Simulation summary

We ran HSE on Si4Ge3Sn in Pm and found that its computed band gap E_g is 0.60 eV.

We ran LDA on ScGe2SbSe5 in P3m1, trigonal and found that its computed band gap E_g is 0.43 eV.

We ran PBE0@PBE on yttrium(III) oxide in P21/m, monoclinic and found that its computed band gap E_g is 5.31 eV. Experimentally, Y2O3 (Ia-3) has a band gap of 5.8 eV.

When beta-quartz germanium oxide is calculated with HSE, the computed band gap E_g is 4.91 eV. In experiments on GeO2 (rutile, P42/mnm), the band gap is 4.6 eV.

When Zn2In2O5 in P63/mmc (+2% biaxial strain in the (0001) plane) is calculated with GGA-PBEsol, the computed band gap E_g is 0.72 eV. Experimentally, Zn2In2O5 (phase not stated) has a band gap of 2.9 eV (3.6e+20 carriers per cm³).

When K2CuSb in Cmcm, orthorhombic (ε_biax = +1% in the (001) plane) is calculated with r²SCAN, the computed band gap E_g is 1.34 eV.

We ran r²SCAN on CsCl-type ScRu (uniaxial strain ∥ [001]: -3.6%, transverse dimensions constant) and found that its computed band gap E_g is 0.00 eV.

We ran HSE06@PBE on a sheet of BiSb5Se9 (+0.8% uniaxial strain in its plane, at right angles to a shortest lattice vector) and found that its computed band gap E_g is 1.00 eV.

We ran HSEsol on In3As2Sb in I-4m2, tetragonal and found that its computed band gap E_g is 0.00 eV.

When sodium germanate in Cmc21, orthorhombic (constrained to the Na2SiO3 lattice) is calculated with HSE06@PBE, the computed band gap E_g is 5.12 eV.

We ran GW (G0W0 from PBE) on ordered W0.5Mo0.5SeTe in P3m1, trigonal (+0.75% uniaxial strain parallel to [11-20]) and found that its computed band gap E_g is 0.93 eV.

When CdI2-type hafnium disulphide is calculated with PBEsol0, the computed band gap E_g is 2.31 eV. When it is measured, the band gap is 2.0 eV (indirect).